Computed values

Y2Sc2InGa2N7 (Imm2) by PBE (remark: doubtful: it includes the strain energy of another functional's geometry) => energy of mixing from Y2Sc2In3N7 and Y2Sc2Ga3N7 in the Imm2 structure 2.701 meV/atom